First-principles data

Compound; System; Theory; Remark; ¹⁷O Fermi contact term [MHz]; Smallest-magnitude ¹⁷O A-tensor principal component [MHz]; ¹⁷O hyperfine principal value (intermediate in magnitude) [MHz]; ¹⁷O hyperfine tensor eigenvalue of greatest magnitude [MHz]
low-density a-InGaZnO4 (ρ = 4.75 g/cm³); "O atom (neighbours Ga at 1.86 Å (which has 4 O), Zn at 1.95 Å (4 O), In at 2.09 Å (3 O); 3.37 Å from the defect) at an O vacancy holding one H (charge 0; as H on metal; the missing O was bonded to 2 In and 1 Ga; nearest metals Ga at 1.6 Å, In at 2.3 Å, In at 3.2 Å, Ga at 3.3 Å and In at 3.6 Å)"; LAK on r2SCAN geometries; "not checked against measurements; a learned potential made the glass; this form is never the stable one in HSE06"; -107; -95.0; -95.0; -130